{"formula": "Ge1 Sc1 Te4", "sg": "Cmc2₁", "case": "atomically thin sheet, layer number N = 1", "xc": "DFT-LDA", "computed band gap [eV]": 0.00}